Task: estimate the HSE06 result for a complex of the O self-interstitial and In at the Ga position in beta-gallium(III) oxide (space group C2/m, monoclinic) (charge -1, spin 1/2, on the Ga site with 6 O at a mean 2.00 Å, about C1 symmetry) (remark: this charge is never the stable one).
Answer: net spin on all the Ga atoms -0.02 electrons, net spin on all the In atoms -0.01 electrons and net spin on all the O atoms 1.03 electrons

Q: What does r²SCAN on HSE06 geometries give for a complex of Li at the Zn position and Li at the Zn position in InGaZnO4 (IGZO) (space group P2/m, monoclinic) (Ga and Zn ordered in rows, charge -1, spin 1/2, about Cs symmetry)?
A: The net spin on all the Ga atoms is -0.02 electrons, the net spin on all the In atoms is 0.00 electrons, the net spin on all the Li atoms is -0.01 electrons, the net spin on all the O atoms is 1.02 electrons and the net spin on all the Zn atoms is 0.01 electrons.

Q: What does r²SCAN on HSE06 geometries give for a complex of N at the O position and Ga at the Hf position in ordered Hf0.5Zr0.5O2 (space group Pc, monoclinic) (polar orthorhombic phase, Hf and Zr in alternate (001) planes, charge -1, spin 1/2, on the O site with 2 Hf and 1 Zr at a mean 2.11 Å, about C1 symmetry) (remark: this charge is never the stable one)?
A: The net spin on all the Ga atoms is -0.01 electrons, the net spin on all the Hf atoms is -0.01 electrons, the net spin on all the N atoms is 0.86 electrons, the net spin on all the O atoms is 0.16 electrons and the net spin on all the Zr atoms is -0.01 electrons.

Q: What does DD-PBE0 on HSE06 geometries give for a complex of P at the N position and Mg at the Ga position in GaN (gallium nitride) (charge 0, spin 1/2, about C3v symmetry)?
A: The net spin on all the Ga atoms is 0.04 electrons, the net spin on all the Mg atoms is 0.05 electrons, the net spin on all the N atoms is 0.38 electrons and the net spin on all the P atoms is 0.53 electrons.

Task: estimate the DD-PBE0 on HSE06 geometries result for a complex of Si at the Ga position and N at the P position in GaP (gallium phosphide) (charge 0, spin 1/2, about Cs symmetry) (remark: probably depends on the cell's size).
Answer: net spin on all the Ga atoms 0.45 electrons, net spin on all the N atoms 0.08 electrons, net spin on all the P atoms 0.37 electrons and net spin on all the Si atoms 0.11 electrons

Task: estimate the r²SCAN on HSE06 geometries result for Ga on Mg's site next to N on O's site in MgO (space group Fm-3m) (charge +1, spin 1/2, about C2v symmetry).
Answer: net spin on all the Ga atoms -0.01 electrons, net spin on all the Mg atoms 0.05 electrons, net spin on all the N atoms 0.76 electrons and net spin on all the O atoms 0.20 electrons

Task: estimate the r²SCAN on HSE06 geometries result for a complex of Nb at the Zr position and Ga at the Zr position in monoclinic zirconium dioxide (space group P21/c, monoclinic) (charge -1, spin 1/2, about C1 symmetry).
Answer: net spin on all the Ga atoms 0.01 electrons, net spin on all the Nb atoms 0.73 electrons, net spin on all the O atoms 0.19 electrons and net spin on all the Zr atoms 0.08 electrons

Task: estimate the DD-PBE0 on HSE06 geometries result for a complex of an O vacancy and Ga at the Ti position in rutile (titanium dioxide) (charge 0, spin 1/2, about C1 symmetry) (remark: the defect's images may have set the spin's place).
Answer: net spin on all the Ga atoms 0.00 electrons, net spin on all the O atoms 0.03 electrons and net spin on all the Ti atoms 0.97 electrons